TM predicts that the (010) surface plane of ordered Mg$_{0.5}$Hg$_{0.5}$S in No. 33 (12.2 Å thick) has an electron affinity χ of 4.2 eV.

r²SCAN gives a neutral Co vacancy (next to 8 Co and 4 Ru) in Ru3Co5 in Cmm2 (32-atom cell) an average outward breathing displacement of the defect's nearest neighbours of -0.018 Å and a max. displacement of host atoms of 0.066 Å.

r²SCAN+rVV10 predicts that the neutral O interstitial (O$_{i}$) in Ti$_2$FeIr in No. 225 (supercell size: 32 atoms) has a mean density of states in a window of roughly ±0.4 eV centred on E$_F$ of 0.523 states/eV per atom, a spin polarization near the Fermi level of 30.78 %, a total spin moment m$_s$ of the cell of 7.418 μB and a largest single-site spin moment (m$_{max}$) of 1.990 μB.

optPBE-vdW gives a B substitutional on Si (BSi) (site 6 of 6) in Si$_8$CGe$_7$ in No. 8 (1 out of 24) a computed HOMO-LUMO energy gap ΔE$_{HL}$ of 0.000 eV.